Bi2Mn2O7 (Fd-3m) by HSE06 => calculated least direct gap 2.05 eV
orthorhombic BiCuNi2O6 (Cmmm) by HSE06+D3 => magnetic moment 0.0 μB/atom
trigonal Cu2Hg2SiSe5 (P-3m1) by r2SCAN+rVV10 => formation energy -0.1 eV/atom
cubic BiHg3SeS3Br (P213) by r²SCAN => electronic permittivity by r2SCAN 6.08
orthorhombic Sr2NiO3 (Immm) by r2SCAN+U => volume 14 Å³/atom
cubic TaMnCo2 (Fm-3m) by r²SCAN => density 11.17 g/cm³, energy above competing phases -88 meV/atom, cohesive energy 5.42 eV/atom, states at Fermi level 0.49 per eV per atom
tetragonal Fe5Pd (P4/mmm) by r²SCAN (remark: the magnetic order is undecided) => magnetic moment 2.4 μB/atom
NiPtGeO5 (P-1) by r2SCAN+U => density 8.40 g/cm³, energy above competing phases 35 meV/atom
tetragonal LaMnNiSi2 (P4/nmm) by r²SCAN => shear modulus 68 GPa, Young's modulus 168 GPa
hexagonal Y2PtAs2 (P63mc), species: As by r²SCAN => energy to give off solid As 0.92 eV per As atom, mass that the first step gives off as As 4.8 %
ScGe3N5 (P21/m) by r²SCAN => calculated least direct gap 1.29 eV
cubic LiCl (I-43d) by r2SCAN+rVV10 => magnetic moment 0.0 μB/atom
monoclinic BAsO3Se (P21) by r²SCAN => volume 17 Å³/atom
triclinic La2Mo2O9 (P1) by r²SCAN => formation energy -2.9 eV/atom
Sr8V8O23 (I4/mmm) by r²SCAN => shear modulus 94 GPa, Young's modulus 239 GPa
NaTiSe2 (R-3m), u: 3.3, j: 0.47, bands: r2scan, kelvin: 760 by r2SCAN+DMFT on the frontier bands at 760 K with U = 3.3 eV and J = 0.47 eV, paramagnetic => paramagnet's lasting local moment along one axis by DMFT on the frontier bands 0.9 μB
delafossite LaCuO2 (R-3m) by r2SCAN+U+rVV10 => shear modulus 26.2 GPa, Young's modulus 72.9 GPa
monoclinic CaHf2O5 (P21/c) by r²SCAN => density 8.96 g/cm³, energy above competing phases 56 meV/atom, cohesive energy 7.28 eV/atom
hexagonal Co2BeGe (11-20) (P-6m2) by r²SCAN => surface energy 0.8 J/m2
Co2GaF7 (C2/c) by r2SCAN+U => density 4.62 g/cm³, energy above competing phases 30 meV/atom
orthorhombic InGaS3 (Cmc21) by G0W0@r2SCAN, before the exciton => calculated band gap by G0W0, before the exciton 3.02 eV
rhombohedral Mn2Ni2SiAs (R3m) by r²SCAN => magnetic moment 1.2 μB/atom
orthorhombic ScPtAs (Pnma) by r2SCAN+rVV10 => bulk modulus 153 GPa
rhombohedral CsRbSrSi4 (R3) by r²SCAN => density 3.02 g/cm³, energy above competing phases 28 meV/atom, cohesive energy 3.37 eV/atom